Simulation summary

low-density a-InGaZnO4 (ρ = 4.75 g/cm³), In atom (neighbours O at 2.06, 2.06, 2.10, 2.16 and 2.35 Å; nearest metal Ga at 3.17 Å; 6.18 Å from the defect) at an O vacancy (charge +1; the missing O was bonded to 1 In, 1 Ga and 2 Zn; nearest metals Ga at 2.0 Å, In at 2.1 Å, Zn at 2.7 Å, Zn at 2.8 Å and In at 3.3 Å)
functional: r2SCAN
remark: a learned potential made the glass; this form is never the stable one in HSE06
s-orbital spin population in the atom's PAW sphere: 0.003 electrons
p-projected spin density integrated over the atomic PAW sphere: 0.002 electrons
l = 2 spin population in the atom's PAW augmentation sphere: 0.001 electrons